Calculated properties

GGA-PBEsol predicts that NaRhS2 [P-3m1] has a heat of formation of -0.82 eV atom⁻¹.
PET-OMat-S (machine-learned potential) predicts that InGaS₂Te [Cc, No. 9] has a heat of formation of -0.49 eV atom⁻¹.
r2SCAN+SOC gives the titanium zirconium molybdenum silicide TiZrMoSi₆ [P2, No. 3] a heat of formation of -0.47 eV atom⁻¹.
mBEEF gives Sn2BO3Br [P321] a heat of formation of -1.73 eV atom⁻¹.
DFT-LDA gives intermetallic ZnSnBi₂ [R3m, No. 160] a heat of formation of 0.11 eV atom⁻¹.
r²SCAN gives the lithium cadmium lead bromide Li₂CdPbBr₆ [R3, No. 146] a heat of formation of -1.42 eV atom⁻¹.
GGA-PBEsol gives the tin lead silicide Sn₂PbSi₅ [Cmm2, No. 35] a heat of formation of 0.23 eV atom⁻¹.
LAK gives defect chalcopyrite CdAl2S4 [I-4] a heat of formation of -1.24 eV atom⁻¹.
TPSS predicts that the silver hafnium selenide Ag₂HfSe₃ [Imm2, No. 44] (remark: doubtful: it includes the strain energy of another functional's geometry) has a heat of formation of -0.52 eV atom⁻¹.
SCAN predicts that intermetallic V₂Re [P3̄m1, No. 164] (remark: doubtful: it includes the strain energy of another functional's geometry) has a heat of formation of -0.41 eV atom⁻¹.
r²SCAN predicts that intermetallic TaAuAl [P4/nmm, No. 129] has a heat of formation of -0.26 eV atom⁻¹.
r²SCAN gives the tin zinc selenide SnZn₄Se₅ [I4̄, No. 82] a heat of formation of -0.65 eV atom⁻¹.
r2SCAN+rVV10 gives Hf2PdNi3Al2 [P-4m2] a heat of formation of -0.66 eV atom⁻¹.
PET-OMAD-S (machine-learned potential) predicts that intermetallic TaPt₂ [I4/mmm, No. 139] has a heat of formation of -0.76 eV atom⁻¹.
HSE gives intermetallic Mg₃ZnAg₂ [P4/mmm, No. 123] a heat of formation of -0.18 eV atom⁻¹.
r2SCAN+rVV10 gives the hafnium nickel boride HfNi₂B₂ [I4/mmm, No. 139] a heat of formation of -0.69 eV atom⁻¹.
RPA@r2SCAN predicts that Ca₂SCl₂ [P3̄m1, No. 164] has a heat of formation of -2.62 eV atom⁻¹.
mBEEF gives the cesium lithium palladium fluoride CsLiPdF₆ [P312, No. 149] a heat of formation of -2.36 eV atom⁻¹.
HSE predicts that intermetallic Y₄Ir₃Pd [P4/mmm, No. 123] has a heat of formation of -0.97 eV atom⁻¹.
DFT-LDA predicts that Cd₂Hg₂SSe₃ [P3m1, No. 156] (remark: doubtful: it includes the strain energy of another functional's geometry) has a heat of formation of -0.36 eV atom⁻¹.
AM05 predicts that SrPd2SnP [I4mm] has a heat of formation of -0.77 eV atom⁻¹.
GGA-PBEsol gives the strontium zinc aluminum oxide SrZnAl₂O₅ [C2, No. 5] a heat of formation of -2.54 eV atom⁻¹.
r2SCAN+D3(BJ)-ATM predicts that SrCaMgTeO₆ [Cm, No. 8] has a heat of formation of -2.59 eV atom⁻¹.
r2SCAN+rVV10 predicts that the barium nickel nitride Ba₂NiN₂ [Fmmm, No. 69] has a heat of formation of -0.67 eV atom⁻¹.